Compound, Case, Method, Remark, Result
fluorinated monoclinic HfO2(001) with 7.6 × 10¹⁴ bridging F atoms/cm², "C atom (bonded to 3 H and C; one of 2 alike) of intact adsorbed acetylacetone (enol), coverage 0.95 × 10¹⁴ cm⁻²", r²SCAN+rVV10, "one of several forms of this termination; the surface is metastable, as it has a lower form", d_C-H 1.09 Å; d_C-C 1.49 Å; perpendicular height above the outermost heavy atom of the adsorbate-free substrate 2.1 Å
α-cristobalite SiO2(101) with 4.9 single silanols per nm², "C atom (in a molecule with no bond to the surface; bonded to H, C and 2 Co) of intact adsorbed dicobalt hexacarbonyl tert-butylacetylene, coverage 0.61 per nm²", r²SCAN+rVV10, -, d_C-H 1.08 Å; d_C-C 1.34 Å; minimum bond distance r_min(C–Co) 1.94 Å; longest C–Co bond length 1.95 Å; perpendicular height above the outermost heavy atom of the adsorbate-free substrate 1.6 Å